When Hg incorporated on the Ag sublattice (site 2 of 2) in ordered KAgSi0.5Ge0.5O3 (C2) (substituted fraction x = 1/6) is calculated with PBEsol, the substitution energy is 0.83 eV.
When Cd incorporated on the Cu sublattice in Cu2O (Pn-3m) (substituted fraction x = 1/16) is calculated with r²SCAN (remark: doubtful: it includes the strain energy of another functional's geometry), the substitution energy is 0.53 eV.
We ran PBE+D3(BJ) on As at a substitutional site in Se (P3121) (substituted fraction x = 1/27) and found that its substitution energy is 0.23 eV.
We ran SevenNet-0 (machine-learned potential) on Co at a substitutional site in hexagonal close-packed Ru (substituted fraction x = 1/36) and found that its substitution energy is 0.53 eV.
We ran PBE+rVV10L on vanadium incorporated on the Ta sublattice in TiWTaC3 (I4mm) (substituted fraction x = 1/5) (remark: doubtful: it includes the strain energy of another functional's geometry) and found that its substitution energy is 0.39 eV.
When Si incorporated on the Sb sublattice in LiSrSb (Pnma) (substituted fraction x = 1/8) is calculated with LDA, the substitution energy is 2.28 eV.
When Pb incorporated on the Mg sublattice in MgGa3 (P63/mmc) (substituted fraction x = 1/6) is calculated with SCAN (remark: doubtful: it includes the strain energy of another functional's geometry), the substitution energy is 1.44 eV.
We ran PBE on In substituting for Zn in BaZnSbF (P4/nmm) (1 in 8) and found that its substitution energy is 0.35 eV.
When Sb incorporated on the Ge sublattice (next to 3 Ge and 1 Si) in ordered Si0.5Ge0.5 (Imm2) (-1% biaxial strain in the (001) plane ({10-10} of the parent hexagonal lattice), 1 in 16 substituted) is calculated with PBEsol (remark: doubtful: it includes the strain energy of another functional's geometry), the substitution energy is 0.80 eV.
When Ge incorporated on the Al sublattice (site 1 of 2) in ordered Ga0.2Al0.8P (Cm) (substituted fraction x = 1/12) is calculated with revPBE (remark: doubtful: it includes the strain energy of another functional's geometry), the substitution energy is 2.12 eV.
We ran PBE+D3(BJ) on Zn substituting for Ga (site 4 of 4) in Ga4Se3S (P3m1) (under +2% of biaxial strain in the (0001) plane, 1 in 16) (remark: doubtful) and found that its substitution energy is 0.66 eV.
We ran TPSS on W incorporated on the Zr sublattice in HfZrCN (R3m) (substituted fraction x = 1/7) (remark: doubtful: it includes the strain energy of another functional's geometry) and found that its substitution energy is 3.00 eV.
When Ag incorporated on the Cu sublattice in CuCd2GaS4 (I-42m) (substituted fraction x = 1/5) is calculated with r²SCAN, the substitution energy is 0.17 eV.
When Ag incorporated on the Mg sublattice (site 1 of 7) in BaMg14Ga (Amm2) (substituted fraction x = 1/28) is calculated with PBEsol (remark: doubtful: it includes the strain energy of another functional's geometry), the substitution energy is -0.14 eV.
We ran PBE on Hg substituting for Li (site 1 of 2) in Li2TaNbO6 (R3) (1 in 8) and found that its substitution energy is 5.97 eV.
When F incorporated on the O sublattice in rutile RuO2 (substituted fraction x = 1/16) is calculated with RPBE (remark: doubtful: it includes the strain energy of another functional's geometry), the substitution energy is -0.61 eV.